r2SCAN+rVV10 predicts that the etch step (*O)Si(CH3)3 + HBr(g) → (*O)SiBr(CH3)2 + CH4(g) (HBr replacing CH3) on α-cristobalite SiO2(101) with 2.4 OSiMe3 and 2.4 OH per nm² (1.63 nm² cell) has a Bader charge of the reacting Si atom at the transition state of 2.96 e, a Bader charge of the reacting C atom at the transition state of -0.43 e, a Bader charge of the reacting Br atom at the transition state of -0.69 e and a Bader charge of the reacting H atom at the transition state of 0.10 e.